Computed values

With DFT-PBEsol, we obtain for Si substituting for Ge in MgY2Ge2 (P4/mbm) (12.5% Si) a N(E) within ~0.4 eV of E_F of 0.333 states/eV per atom.
Calculations on AlC₂Nb₄Ru (P3̄m1) with rSCAN yield a N(E) within ~0.4 eV of E_F of 0.475 states/eV per atom.
Calculations on a neutral cobalt vacancy in fcc cobalt metal (27-atom simulation cell) with DFT-PBEsol yield a N(E) within ~0.4 eV of E_F of 1.088 states/eV per atom, an electron spin polarization in an energy window around E_F of -69.46 %, a M_tot per cell of 43.41 μ_B and a maximum site-projected spin moment of 1.776 μ_B.
With DFT-PBEsol, we obtain for a neutral vacant calcium site (next to 16 Al) in Al₇Ca₂Cu (P4mm) (40-atom simulation cell) a N(E) within ~0.4 eV of E_F of 0.311 states/eV per atom.
With vdW-DF-cx, we obtain for a neutral boron interstitial defect in Co₂NTa₄ (Fd3̄m) (28-atom simulation cell) a N(E) within ~0.4 eV of E_F of 0.926 states/eV per atom, an electron spin polarization in an energy window around E_F of -7.71 %, a M_tot per cell of 4.043 μ_B and a maximum site-projected spin moment of 0.595 μ_B.
With GFN1-xTB (tight binding), we obtain for a cobalt-for-silicon substitution (site 2 of 3) in CSi₅ (I4̄m2) (1 of 45 replaced) a N(E) within ~0.4 eV of E_F of 0.193 states/eV per atom.
Calculations on Al₈TbY (Imm2) with DFT-PBEsol (remark: doubtful) yield a N(E) within ~0.4 eV of E_F of 0.820 states/eV per atom and an electron spin polarization in an energy window around E_F of -63.45 %.
Calculations on MnNiP (P6̄2m) with r2SCAN+rVV10 yield a N(E) within ~0.4 eV of E_F of 0.564 states/eV per atom, an electron spin polarization in an energy window around E_F of -22.75 % and a maximum site-projected spin moment of 2.953 μ_B.
Calculations on a neutral vacant aluminum site (next to 6 Al and 4 Pt) in Al₆CuPt₂ (P3̄m1) (36-atom simulation cell) with optB88-vdW yield a N(E) within ~0.4 eV of E_F of 0.356 states/eV per atom.
With DFT (LDA), we obtain for CGeSi₂ (P4̄m2) a N(E) within ~0.4 eV of E_F of 0.209 states/eV per atom.
Calculations on the (11-20) surface of nickeline (NiAs) (P63/mmc) (5.4 Å film) with DFT-PBE yield a N(E) within ~0.4 eV of E_F of 0.643 states/eV per atom.
Calculations on a neutral vacant carbon site (site 1 of 3) in C₃Ge₃Si₂ (P3m1) (32-atom simulation cell) with GFN1-xTB (tight binding) yield a N(E) within ~0.4 eV of E_F of 0.170 states/eV per atom.
With revPBE, we obtain for AlNb₄Te₈ (F4̄3m) (remark: doubtful) a N(E) within ~0.4 eV of E_F of 0.578 states/eV per atom.
With r2SCAN+SOC, we obtain for HfMoN₂ (P3m1) a N(E) within ~0.4 eV of E_F of 0.500 states/eV per atom.
With DFT-PBE, we obtain for InLi₅Tl (R3m) a N(E) within ~0.4 eV of E_F of 0.347 states/eV per atom.
Calculations on CoNiB (Ima2) with DFT-r2SCAN yield a N(E) within ~0.4 eV of E_F of 0.748 states/eV per atom, an electron spin polarization in an energy window around E_F of -53.98 % and a maximum site-projected spin moment of 1.327 μ_B.
With DFT-r2SCAN, we obtain for a neutral nickel antisite on the silicon site (next to 2 Ir, 2 Ni and 6 Si) in Ir₂NiSi₆ (C2/m) (36-atom simulation cell) a N(E) within ~0.4 eV of E_F of 0.350 states/eV per atom.
With DFT-r2SCAN, we obtain for Fe₆IrNi₃Ru₂ (Cmmm) (remark: doubtful: the average over energy may be far from the value at the Fermi level itself, and can even change the other way) a N(E) within ~0.4 eV of E_F of 0.956 states/eV per atom and an electron spin polarization in an energy window around E_F of -33.01 %.
With DFT-PBE, we obtain for AsB₆Ga (C2) a N(E) within ~0.4 eV of E_F of 0.151 states/eV per atom.
Calculations on FeNiPt₂ (P4/mmm) with DFT-r2SCAN yield a N(E) within ~0.4 eV of E_F of 0.653 states/eV per atom, an electron spin polarization in an energy window around E_F of -57.61 % and a maximum site-projected spin moment of 3.413 μ_B.
Calculations on a neutral vacant selenium site (site 1 of 2) in Hf₂SSe₂Te (P3m1) (24-atom simulation cell) with r2SCAN+D3(BJ) (remark: doubtful) yield a N(E) within ~0.4 eV of E_F of 0.304 states/eV per atom.
With WC, we obtain for a neutral vacant iron site in Fe₄GeMgO₈ (F4̄3m) (28-atom simulation cell) a N(E) within ~0.4 eV of E_F of 0.452 states/eV per atom, an electron spin polarization in an energy window around E_F of -68.50 %, a M_tot per cell of 28.13 μ_B and a maximum site-projected spin moment of 3.898 μ_B.
With DFT (LDA), we obtain for the (0001) facet of C₂Zr₃ (R3̄c) (10.7 Å slab) a N(E) within ~0.4 eV of E_F of 0.751 states/eV per atom.
With DFT (LDA), we obtain for HfTi (C2/m) a N(E) within ~0.4 eV of E_F of 1.232 states/eV per atom.
With DFT-PBE, we obtain for C54-titanium disilicide a N(E) within ~0.4 eV of E_F of 0.355 states/eV per atom.
Calculations on a neutral hydrogen interstitial defect in body-centered cubic tantalum metal (32-atom simulation cell) with DFT-PBE yield a N(E) within ~0.4 eV of E_F of 1.243 states/eV per atom.
With DFT-PBE, we obtain for PtSiSr (P2₁3) a N(E) within ~0.4 eV of E_F of 0.263 states/eV per atom.
With DFT-PBE, we obtain for a neutral vacant silicon site (10-fold site) in CoIrSi₄ (R3̄m) (24-atom simulation cell) a N(E) within ~0.4 eV of E_F of 0.437 states/eV per atom.
With DFT-PBE, we obtain for a boron-for-carbon substitution in CGeSn₂ (Pmn2₁) (1 of 8 replaced) a N(E) within ~0.4 eV of E_F of 0.077 states/eV per atom.
Calculations on NbO₆Sr₂Ti (P4/mmm) with DFT-PBEsol yield a N(E) within ~0.4 eV of E_F of 0.209 states/eV per atom.
With LAK, we obtain for a neutral tin antisite on the silicon site (next to 2 C) in CGe₃Si₃Sn (Pmm2) (32-atom simulation cell) a N(E) within ~0.4 eV of E_F of 0.122 states/eV per atom.
Calculations on LaNi₂Pt₃ (Cmmm) with DFT-r2SCAN yield a N(E) within ~0.4 eV of E_F of 0.748 states/eV per atom, an electron spin polarization in an energy window around E_F of -34.43 % and a maximum site-projected spin moment of 0.667 μ_B.